First-principles data

Experimentally, bulk SnSe2 (CdI2 type (C6), P-3m1) has a smallest direct gap of 1.62 eV (direct transition, optical absorption). When a sheet of 1T-tin(IV) selenide (3-layer slab) is calculated with HSEsol, the calculated minimum direct energy gap is 1.515 eV. We ran HSE on a neutral Sb-on-P antisite in ordered AlP<sub>0.5</sub>Sb<sub>0.5</sub> [P-4m2, no. 115] (32-atom supercell) and found that its calculated largest gap near E<sub>F</sub> is 1.335 eV and its calculated HOMO-LUMO energy gap ΔE<sub>HL</sub> is 1.335 eV.